With r²SCAN+rVV10, we obtain for C12H28Cs2MgN12O22 (P-1, no. 2) a nearest-neighbour O–H distance of 0.97 Å, a nearest-neighbour N–H distance of 1.03 Å, a nearest-neighbour C–O distance of 1.23 Å, a nearest-neighbour C–N distance of 1.34 Å, a nearest-neighbour Mg–O distance of 2.05 Å and a nearest-neighbour Cs–O distance of 2.98 Å.
With DFT (r2SCAN), we obtain for V4FeGe3 (I4/mcm, no. 140) a smallest iron–iron separation d_min of 2.40 Å, a smallest germanium–germanium separation d_min of 2.40 Å, a nearest-neighbour Fe–Ge distance of 2.50 Å and a nearest-neighbour V–Ge distance of 2.56 Å.
Calculations on Hf2V2Rh (I4/mmm, no. 139) with DFT (r2SCAN) yield a smallest vanadium–vanadium separation d_min of 2.64 Å and a nearest-neighbour Hf–Rh distance of 2.81 Å.
Calculations on C20H23N3O6S2 (P1, no. 1) with r²SCAN+rVV10 yield a nearest-neighbour H–O distance of 0.97 Å, a nearest-neighbour C–H distance of 1.08 Å, a nearest-neighbour O–N distance of 1.23 Å, a nearest-neighbour C–N distance of 1.34 Å, a smallest carbon–carbon separation d_min of 1.37 Å and a nearest-neighbour O–S distance of 1.46 Å.
With DFT (r2SCAN), we obtain for SrPd4SbAs2 (P4/mmm, no. 123) a smallest arsenic–arsenic separation d_min of 2.53 Å, a nearest-neighbour Pd–As distance of 2.54 Å, a nearest-neighbour Pd–Sb distance of 2.68 Å and a nearest-neighbour Sr–Pd distance of 3.35 Å.
Calculations on Na3MnIn3O8 (R-3m, no. 166) with r²SCAN+U yield a nearest-neighbour Mn–O distance of 1.95 Å, a nearest-neighbour In–O distance of 2.16 Å and a nearest-neighbour Na–O distance of 2.40 Å.
Calculations on Sc4ZnC2S (P-6m2) with DFT (r2SCAN) yield a nearest-neighbour Sc–C distance of 2.30 Å, a nearest-neighbour Sc–S distance of 2.64 Å and a nearest-neighbour Sc–Zn distance of 3.02 Å.
With r²SCAN+rVV10, we obtain for BaAuAmSe3 (Cmcm, no. 63) a nearest-neighbour Au–Se distance of 2.59 Å, a nearest-neighbour Am–Se distance of 2.90 Å and a nearest-neighbour Ba–Se distance of 3.24 Å.